an Ni atom inserted into amorphous SiBCN containing 8% H (total charge -1, E_F halfway between the band edges, sample mean over cells with the metal at each cell's lowest-energy site) was studied in r²SCAN+rVV10 on r²SCAN geometries (remark: not checked against measurements; the glass is a bond-switching model; the guest binds to a flaw of the glass in some cells; the glass settled further in some cells), where its solution energy (against bulk Ni) equals 0.96 eV and its solution energy (against a free Ni atom) equals -3.89 eV.
Within PBEsol ΔSCF on r²SCAN+rVV10 geometries, a surface O atom (bonded to 3 La, and to Mo of the adsorbate; 0.3 Å below the adsorbate-free surface's top heavy atom) beside intact adsorbed MoF6 on hydroxylated hexagonal La2O3(0001), with 10.0 OH per nm² (coverage 0.83 per nm²) (remark: its lab check passed, but had no case like this; one of several forms of this termination; the surface is metastable, as it has a lower form; a bond of the surface opens; a little less sure, as it converged slowly) is found to have a core-level O 1s binding energy (from the vacuum level of the adsorbate-free surface, calibrated to one measured line) of 535.24 eV.
The band of the antisymmetric C-H stretch of CH3 bonded to Si (2 modes per cell) at the reacting site after the step SiH3CH3(g) → SiH2CH3* + H* (at neighbouring atoms of two dimers in one row (bare Si and bare Ge)) on bare Si(001)-2×1 (cell area 2.4 nm²) was studied in rev-vdW-DF2 (remark: not checked against measurements; the product may have lower forms), where its infrared intensity (per cell, field normal to the surface) equals 1.0 km/mol.
Within r²SCAN+rVV10, the reaction Hf* + 4 F* + 2 Hdmae(g) → Hf vacancy + HfF2(dmae)2(g) + 2 HF(g) (dmae = 2-dimethylaminoethoxide) at a top Hf atom (originally bonded to 6 F; already out on the surface, 6.3 Å from its lattice site) on m-HfO2(-111) fluorinated to 18.3 F per nm² (reconstructed surface, 1.31 nm² cell) (remark: this method missed its lab check on which materials etch; the last uptake includes an O atom's return to its site; the surface has many rebuilt forms, and lower ones may exist; the surface is metastable, as it has a lower form) is found to have an overall reaction energy per atom removed of 2.19 eV.
Within RPBE on r²SCAN geometries, Ni migration by the vacancy mechanism in AuAl2 [Fm-3m] (on Al's site, paired with a vacancy of Al) (remark: the same calculation in r2SCAN missed its lab check; an upper bound) is found to have an activation energy of diffusion at a fixed vacancy concentration of 0.55 eV.
The Co-F complex formed by replacing two Cu atoms with one Co and one F in copper (Cu) [Fm-3m, cubic] (108-site supercell, pair separation 2.12 Å, lattice-site separation 2.53 Å, 2 common host neighbors) was studied in DFT-r2SCAN (remark: a lower filling of the d orbitals may be missing), where its magnetic moment of Co equals 1.88 μB and its magnetic moment of F equals 0.01 μB.
Si on C's site near the interface of nitrided SiO2 on the polar faces of 4H-SiC (0.7 Å into the 4H-SiC from interface 1, the Si face, (0001), of 4H-SiC against nitrided SiO2, at a site bonded to 4 Si) was studied in HISS (remark: one site in one model; includes a wider rearrangement of the stack; its rebonding leaves an atom further out short of a bond; not converged with the cell's size; the same calculation in HSE06 missed its lab check), where its effective correlation energy U (charge +3) equals -0.93 eV.
Within ωB97M-V/SMD//B3LYP-D4, the second transition state in the aqueous cleavage of the Si-N bond of Si(OH)3-NH2 (a cluster model of silicon nitride) by H3PO4 (6 further explicit waters, etchant at 1 mol/L, associative path; at this point: Si-N breaks) is found to have a Si-N Wiberg bond order (bond to the leaving group) of 0.17, an intrinsic atomic orbital charge on the central Si of 1.90 e and an intrinsic atomic orbital charge on the leaving N of -0.82 e.
polar o-ZrO2 co-doped on the cation sublattice with Y (12.5%) and W (6.25%) (zero external stress, single Zr26Y4W2O64 SQS cell, concerted ferroelectric switching via tetragonal geometry) was studied in HSE06 on r²SCAN+rVV10 geometries (remark: not checked against measurements; the path passes a structure below both polar states; the tetragonal structure is distorted), where its switching barrier equals 11.7 meV per formula unit.
Within r²SCAN+rVV10, anatase-phase TiO2 in which 2 Y and 1 W replace Ti atoms in a cell of 16 formula units (stress-free P1 structure, lowest-energy arrangement identified) (remark: not checked against measurements) is found to have a largest displacement of O from its ideal site of 0.68 Å.
Within DFT-r2SCAN, Zn on Cu's site next to interstitial H in Cu2O [Pn-3m] (in its lowest form at each charge) (remark: one charge would lose its carrier to a band; not checked against measurements) is found to have a transition level above valence band (0/-1) of 0.83 eV, a pressure coefficient of the transition level's height above the valence band (0/-1) of -67 meV/GPa and a pressure coefficient of the transition level's depth below the conduction band (0/-1) of 85 meV/GPa.
Within LAK on r²SCAN geometries, an O atom (of a hydroxyl; neighbours Zn at 2.08 Å (which has 4 O), In at 2.15 Å (6 O), In at 2.32 Å (6 O); H at 0.999 Å; 1.0 Å from the defect) at interstitial H (charge +1; as a hydroxyl; nearest metals In at 2.5 Å, Zn at 2.5 Å, Zn at 2.8 Å, In at 2.9 Å and In at 3.0 Å) in In-Ga-Zn oxide (amorphous, 3:2:1 metal atomic ratio) (remark: such values missed their lab check; a learned potential made the glass; the sign means little, as η is near 1) is found to have a quadrupole coupling C_Q of ¹⁷O of -4.69 MHz and a field-gradient asymmetry η of 0.92.